MnN (space group I4/mmm), +1% biaxial strain in the (001) plane by TM -> volume 9.0 A^3/atom
Cd2Al3GaTe8 (space group C2), on the lattice of Mg2Al3GaTe8 by PBEsol0 -> computed bandgap 3.00 eV
RuSe4 (space group C2/m) by r²SCAN+rVV10 -> mean density of states in a window of roughly ±0.2 eV centred on E_F 0.271 states/eV per atom
antimonyl bromide (space group P4/nmm) by PET-OMat-S+D3(BJ) (machine-learned potential) -> volume 19.8 A^3/atom
ScZn2AgSe4 (space group Pm) by DFT-PBEsol (remark: without LO-TO splitting) -> ω_max(Γ) 291 cm⁻¹
Ta2Li2Se3S (space group P3m1) by DFT-HSE06 -> computed bandgap 1.06 eV
Al3Cu5Ru4 (space group P3m1) by DFT-PBEsol -> E_f -0.10 eV per atom
CoIrLaO6 (space group P312), at 4 GPa by DFT-PBEsol -> relative volume change -2.548 %
Sn2Te2Se (space group Cmc21) by DFT-PBEsol -> maximum first-shell Se–neighbour separation r_max 2.998 Å
PbAu3Sr (space group P4/nmm) by DFT-r2SCAN -> E_f -0.41 eV per atom
ZnS (space group P63mc) by TM -> computed minimum vertical band gap 2.279 eV; vs measured: ZnS (sphalerite, F-43m): band gap 3.7 eV (0 K)
RhNaS2 (space group R-3m) by DFT-PBEsol -> θ_D from the mean sound velocity 361.4 K
RhSi4O10 (space group P4/ncc) by BEEF-vdW -> lowest zone-centre optic mode frequency (negative when imaginary) -26.30 cm⁻¹
C4H9N (space group P21/c), +4.5% shear strain between [100] and [010] by r²SCAN+rVV10 -> strain energy per atom 0.332 meV per atom, shear stress 0.300 GPa
Ga2AsBi (space group I-42d), at 4.5 GPa by DFT-r2SCAN -> cell length a 5.878 Å, c-axis lattice parameter 11.65 Å, ρ 6.988 g/cm³, average nearest-neighbor distance 2.483 Å, shortest Ga–neighbor distance in the first coordination shell 2.423 Å, maximum first-shell Ga–neighbour separation r_max 2.663 Å
ZnGa4As4S (space group R3m) by DFT-PBEsol -> orientationally averaged effective hole mass (harmonic average) 0.105 m_0
PbZnCu2Te4 (space group Aem2) by MACE-MPA-0 (machine-learned potential) -> Hill shear modulus 8.31 GPa, Young's modulus (Voigt–Reuss–Hill average) 23.11 GPa, Voigt-Reuss-Hill Poisson ratio ν_VRH 0.391, polycrystalline longitudinal elastic wave velocity v_l 2.746 km s⁻¹, polycrystalline transverse sound velocity 1.164 km s⁻¹, θ_D from the mean sound velocity 125.0 K
MoRhCu4 (space group F-43m) by r²SCAN-L -> mean density of states in a window of roughly ±0.2 eV centred on E_F 0.864 states/eV per atom
Pt4FeMn3 (space group P4/mmm), on the lattice of Mn3FeCo4 by DFT-r2SCAN -> computed bandgap 0.00 eV
In2CuYb (space group Cmcm) by MACE-MPA-0 (machine-learned potential) -> E_f -0.38 eV per atom
C6H2Cl2O4 (space group P21/c) by rVV10 (remark: without LO-TO splitting) -> ω_max(Γ) 3102 cm⁻¹
RuNiCo6Rh4 (space group P-1) by DFT-HSE06 (remark: doubtful: it includes the strain energy of another functional's geometry) -> E_f -0.08 eV per atom
Ga8Te5Se3 (space group Pm), Pm order with 19% unlike pairs by AK13 -> computed bandgap 1.46 eV
Be3Hg3SeTe5 (space group P3m1), +1% uniaxial strain along [0001] by MS-B86bl -> computed bandgap 0.00 eV
Ir7Hf (space group Fm-3m) by DFT-r2SCAN -> ρ 21.40 g/cm³, average nearest-neighbor distance 2.755 Å, cell length a 7.791 Å, mean distance d_avg of the 12 nearest atoms from the Hf site 2.755 Å
Ca3AsClBr2 (space group P4/mmm) by DFT (LDA) -> c33 103.2 GPa, c44 18.20 GPa, Voigt-Reuss-Hill Poisson ratio ν_VRH 0.242, polycrystalline longitudinal elastic wave velocity v_l 4.818 km s⁻¹, polycrystalline transverse sound velocity 2.809 km s⁻¹, θ_D from the mean sound velocity 310.1 K
BaYLiTe3 (space group P21/m) by DFT-HSE06 -> computed bandgap 1.57 eV
CuNi2Au4Co (space group P4mm) by DFT-r2SCAN -> net magnetization 0.38 Bohr magnetons per atom
alpha-iron sesquioxide, at 2.5 GPa by r²SCAN+rVV10 (remark: doubtful: the run may have ended in a false, metastable or unconverged electronic or spin state) -> mean density of states in a window of roughly ±0.2 eV centred on E_F 0.959 states/eV per atom, spin polarisation near the Fermi level -34.01 %, highest spin magnetic moment among all atomic sites 2.707 μ_B; vs measured: Fe2O3 (α, R-3c) at ambient pressure: ordered moment 4.9 μB (for Fe, 4.2 K)
Hf4NbFe5 (space group P4/mmm), no spin by DFT-r2SCAN -> computed bandgap 0.00 eV
Al4Co3Pt (space group P4/mmm) by DFT-r2SCAN -> volume 12.0 A^3/atom
OsBe4Ge (space group F-43m) by optPBE-vdW -> E_f -0.13 eV per atom